Calculated properties

r2SCAN+rVV10 predicts that the reaction [C2H5O]* + Hf(OtBu)4 → OtBu* + [C2H5O]Hf(OtBu)3 (Hf(OtBu)4 = tetrakis(tert-butoxo)hafnium) at a full inhibitor layer of ethanol (bound by EtOH → C2H5O* + ½ H2; 5.7 per nm²) on clean Ru(0001) (1.57 nm² cell) (remark: not checked against measurements; from a constrained structure, not a true saddle) has a ΔETS (vs. separated reactants) of 3.11 eV and a surface reaction barrier starting from the adsorbed state of 3.98 eV.

one-shot HSE06 on r2SCAN+rVV10 orbitals and geometries predicts that a free-standing (111) film of 5 cation layers cut from polar orthorhombic (Pca21) Hf0.5Zr0.5O2 (polar axis c, Hf and Zr in alternate planes, 1×2 cell, with 1 × (O²⁻ added on the positive face and O²⁻ taken off on the negative face) per 91 Å² cell) (remark: not checked against measurements; the k-mesh can miss a band edge) has an ionisation energy EI on the P+ side of 7.76 eV, an ionization potential (IP) of the negative polar face of 7.50 eV, an EA (positive polar face) of 2.35 eV, an electron affinity of the negative polar surface of 2.09 eV and a calculated band gap (counting any surface states) of 5.41 eV.